Computed values

near-interface V_O–H defect in the o-Hf0.5Zr0.5O2(100)/a-SiO2 stack, at a depth of 5.7 Å in amorphous SiO2 from interface 1; HSE06 (remark: one site in one model; shallow levels aren't counted; the passivant doesn't stay bonded at the defect; includes a wider rearrangement of the stack); favored charge state at EF = EV of orthorhombic Hf0.5Zr0.5O2: 3 e; stable charge state with the Fermi level at the CBM of orthorhombic Hf0.5Zr0.5O2: -1 e